First-principles data

transition-state theory on optB88-vdW//r²SCAN+rVV10 run on a-SiO2 (4.1 OH/nm²), reaction O-H* + HfI4 → O-HfI3* + HI at a full inhibitor layer of acetic acid (bound by AcOH + OH* → C2H3O2* + H2O; 3.4 per nm²), 10 Pa gas pressure, 1.45 nm² cell (remark: not checked against measurements; one patch of a glass that a learned potential made; the slab has a lower form; with estimated vibrations) finished: Arrhenius activation energy for product desorption into the gas phase at 250 °C = 0.44 eV, log10 k in s⁻¹ for the product desorption step at 250 °C = 10.9
transition-state theory on optB88-vdW//r²SCAN+rVV10 run on amorphous Si3N4 with 4.3 NH2 and 4.3 NH per nm², reaction N-H* + Ru(EtCp)2 → N-Ru(EtCp)* + EtCpH (Ru(EtCp)2 = bis(ethylcyclopentadienyl)ruthenium) at a full inhibitor layer of acetic acid (bound by AcOH + NH2* → C2H3O2* + NH3; 4.3 per nm²), 1.16 nm² cell, gas at 10 Pa (remark: not checked against measurements; its edge-sharing tetrahedra may be unusually reactive; one patch of a glass that a learned potential made; the slab has a lower form; with estimated vibrations) finished: Arrhenius activation energy for product desorption into the gas phase at 250 °C = 0.75 eV, log10 k in s⁻¹ for the product desorption step at 250 °C = 11.2
transition-state theory on HSE06-D3(BJ)//r²SCAN+rVV10 run on a-HfO2 (6.7 OH/nm²), reaction O-H* + Si(nPr)(OMe)3 → O-Si(nPr)(OMe)2* + MeOH (Si(nPr)(OMe)3 = trimethoxy(propyl)silane), 10 Pa gas pressure, 1.19 nm² cell (remark: not checked against measurements; one patch of a glass that a learned potential made; other bonds change too) finished: Arrhenius activation energy for product desorption into the gas phase at 250 °C = 0.69 eV, log10 k in s⁻¹ for the product desorption step at 250 °C = 10.8
transition-state theory on HSE06-D3(BJ)//r²SCAN+rVV10 run on a-Al2O3 (7.2 OH/nm²), reaction triazole* → triazole at a full inhibitor layer of 1,2,4-triazole (bound by triazole + OH* → C2H2N3* + H2O; 2.7 per nm²), cell footprint 1.11 nm² (remark: r2SCAN+rVV10 missed its lab check on layers' densities and losses; one patch of a glass that a learned potential made; the slab has a lower form) finished: Arrhenius activation energy for product desorption into the gas phase at 250 °C = 1.20 eV, log10 k in s⁻¹ for the product desorption step at 250 °C = 6.2
transition-state theory on HSE06-D3(BJ)//r²SCAN+rVV10 run on a-TiO2 (4.1 OH/nm²), reaction [C2H5O]* + MoO2Cl2 → Cl* + [C2H5O]MoO2Cl at a full inhibitor layer of ethanol (bound by EtOH + OH* → C2H5O* + H2O; 4.1 per nm²), less one molecule per cell,, 10 Pa gas pressure, 1.46 nm² cell (remark: not checked against measurements; in the adsorbed product the ligand only bridges to the surface; one patch of a glass that a learned potential made; with estimated vibrations) finished: Arrhenius activation energy for product desorption into the gas phase at 400 °C = 1.52 eV, log10 k in s⁻¹ for the product desorption step at 400 °C = 7.7
transition-state theory on r²SCAN+rVV10 run on a-Ta2O5 (4.7 OH/nm²), reaction O-H* + Ru(EtCp)(dmpd) → O-Ru(EtCp)* + Hdmpd (Ru(EtCp)(dmpd) = (2,4-dimethylpentadienyl)(ethylcyclopentadienyl)ruthenium), 10 Pa gas pressure, 1.27 nm² cell (remark: not checked against measurements; one patch of a glass that a learned potential made; the slab has a lower form; with estimated vibrations) finished: Arrhenius activation energy for product desorption into the gas phase at 250 °C = 1.89 eV, log10 of the frequency factor for desorption of the gaseous product in s⁻¹ at 250 °C = 19.6, log10 k in s⁻¹ for the product desorption step at 250 °C = 1.4
transition-state theory on rev-vdW-DF2//r²SCAN+rVV10 run on m-ZrO2(-111) hydroxylated with 4.5 bridging OH nm⁻², reaction [C4H10O3P]H* + Hf(NMe2)4 → [C4H10O3P]Hf(NMe2)3* + HNMe2 (Hf(NMe2)4 = tetrakis(dimethylamido)hafnium) at a full inhibitor layer of butylphosphonic acid (bound by BuPO3H2 + OH* → PC4H10O3* + H2O; 4.5 per nm²), less one molecule per cell,, 10 Pa gas pressure, 1.33 nm² cell (remark: not checked against measurements; a chelated product may be lower; the reference layer relaxed to a lower form; with estimated vibrations) finished: Arrhenius activation energy for product desorption into the gas phase at 250 °C = 0.68 eV, log10 k in s⁻¹ for the product desorption step at 250 °C = 12.9